Calculations on Mo3W3Ge2 (space group R-3) (2 + 2 superlattice) with r²SCAN yield an E_form of 0.01 eV per atom.
Calculations on V2SnSb (space group Pmmm) (1 + 1 superlattice) with r²SCAN yield an atomic volume of 19.5 Å³/atom.
With SOGGA, we obtain for VMoB3 (space group C2/m) (2 + 2 superlattice) a mean density of states in a window of roughly ±0.4 eV centred on EF of 0.383 states/eV per atom.
With HSE06, we obtain for CdZn2Sb2 (space group P-3m1, No. 164) a calculated energy gap of 0.00 eV.